{"compound": "LiAgTaNbO₆", "space_group": "R3", "method": "r2SCAN", "energy of formation [eV/atom]": -2.49}
{"compound": "PtRh₄Au₄", "space_group": "I4/mmm", "method": "PBEsol", "calculated band gap [eV]": 0.00}